Q: What does r²SCAN+rVV10 give for the reaction OH* + MeSO3H → O3SMe* + H2O (MeSO3H = methanesulfonic acid) on methylated amorphous SiO2 (a model of SiOCH), with 2.8 Si-CH3 and 1.4 OH per nm² (1.45 nm² cell) (remark: one patch of a glass that a learned potential made; the saddle covers only part of the step; the slab may have a lower form)?
A: The Bader charge of the reacting Si atom at the transition state is 3.35 e and the Bader charge of the reacting H atom at the transition state is 0.64 e.